Computed values

According to ωB97M-V//ωB97X-D3(BJ), electron-impact polar dissociation of PbBr gas to Br⁻ + Pb⁺ (remark: not checked against measurements) has a 0 K thermochemical limit for the reaction of 6.45 eV.